DFT results

## orthorhombic La2YAlO6 (Amm2, orthorhombic)
revPBE results
conduction-band effective mass: 0.67 m_e

## monoclinic CdMnTe2 (Cm, monoclinic), under uniaxial strain of -1.5% in the [010] direction
PBEsol results
largest local spin magnetic moment μ_spin: 4.002 μ_B
ΔE vs. the undeformed cell: 0.898 meV atom⁻¹
uniaxial stress (tension positive): -0.577 GPa